First-principles data

[HSE06 on r2SCAN geometries] InGaZnO4 in the amorphous state, Zn atom (neighbours O at 1.93, 2.04 and 2.04 Å; H at 1.69 Å; nearest metal Zn at 2.70 Å; 1.69 Å from the defect) at an O vacancy holding one H (charge 0; as H on metal; the missing O was bonded to 1 Ga and 3 Zn; nearest metals Zn at 1.7 Å, Zn at 1.9 Å, Ga at 2.1 Å, Zn at 2.2 Å and In at 3.4 Å) (remark: not checked against measurements; a learned potential made the glass; it may ionize in a larger cell; the isotropic part lacks core polarization; this form is never the stable one in HSE06): Fermi contact term a_iso for ⁶⁷Zn = -12.1 MHz, smallest-magnitude principal value of the ⁶⁷Zn hyperfine tensor = -2.5 MHz, ⁶⁷Zn hyperfine principal value (intermediate in magnitude) = -13.1 MHz, principal ⁶⁷Zn hyperfine coupling constant of largest magnitude = -20.8 MHz
[HSE06 on r2SCAN+rVV10 geometries] single-layer GeSe with the SnS-type structure, biaxial strain ε = -4%, relaxation started from a polar configuration (remark: not checked against measurements; another form is lower than the polar one): in-plane electric polarisation (P_2D) = 510 pC/m, mean effective charge of a metal cation over its polar off-centre shift = 5.5 e
[r2SCAN+rVV10] Si46N32C26H28 model of a-SiCN:H at 21 at% H, reaction Si-N + HCl → Si-Cl + H-N of one molecule with one Si-N bond, N bound to 3 Si is displaced from Si with 2 N and 2 C ligands, at a single representative 1.73 Å bond forming Si–N–Si angles of 121° and 122° (remark: barely checked against measurements; the glass is a bond-switching model; this glass's gap and easiest reactions may be those of defects; probably about 0.2 eV too low, to judge by coupled cluster on molecules; the attacked bond doesn't fully break): saddle-point energy (isolated molecule + pristine glass taken as zero) = 1.98 eV, E_act with respect to the molecule's most favorable state next to the bond = 1.00 eV
[r2SCAN-D4/SMD//B3LYP-D4 with no outer waters] aqueous conversion of [Hf(C2H4NO2)(OH)2(H2O)3]⁺ (pentagonal bipyramidal, singlet, ligand bound by 1 amine N and 1 carboxyl O) to [Hf(C2H5NO2)(OH)3(H2O)2]⁺ (octahedral, singlet, ligand bound by 1 carboxyl O, protonated at amine N), balanced by liquid water; ligand, in any protonation state: glycinate (remark: not checked against measurements): standard Gibbs energy change (ΔG°, 25 °C) = -2.7 kJ mol⁻¹
[PBEsol] isolated Sb adatom at the A-type step (square microfacet) of Ag(111): adsorption energy difference between the foot of the step and the terrace (step minus terrace, negative if the step is favored) = -0.887 eV
[ωB97X-D3(BJ)] gaseous Y(NH2)(OiPr)2, name: amidodiisopropoxoyttrium: E_ZPE = 5.989 eV
[DD-PBE0] F on O's site in amorphous In-Ga-Zn oxide (In:Ga:Zn = 3:2:1), at an O site originally bonded to Ga at 1.85 Å, Ga at 1.88 Å, In at 2.20 Å (remark: a learned potential made the glass; not checked against measurements; one site in one model): Fermi level, counted upwards from the conduction band minimum, at which the ion takes two electrons and parts into a neutral O vacancy and a distant ion (charge +1) = 0.30 eV
[TASK on r2SCAN geometries] cubic ZnS (F-43m) with Ga/(Ga+Zn) = 1.56% (4.0×10²⁰ cm⁻³), periodic dopants in the neutral charge state, lattice vectors of the r2SCAN-relaxed undoped host, spin-orbit effects omitted (remark: not checked against measurements; the conduction band edge is ill-defined): energy shift of the lowest minority-spin split CBM level relative to the undoped host = -0.240 eV, spectral weight carried by the lowest level split from the bottom of the conduction band, for minority spin = 47 %, ΔE_CBM (doped − undoped, 2nd-lowest sublevel, minority spin) = 0.156 eV, spectral weight of the next-to-lowest minority-spin level formed by the splitting of the bottom of the conduction band = 52 %